DFT results

1. tetragonal As3Ca2Rh4Ti (P-4m2, no. 115), Pb(As) center (4-fold site), 1-in-9 replacement: PBEsol substitutional energy 1.77 eV